{"compound": "oxygen–mercury neutral-atom pair in isolation", "system": "lowest electronic state found, relative to the separate atoms", "method": "scalar-relativistic PBE0", "remark": "not checked against measurements", "potential energy of interaction with the atoms 1.8 Å apart [eV]": 0.116, "potential energy of interaction with the atoms 2 Å apart [eV]": -0.303}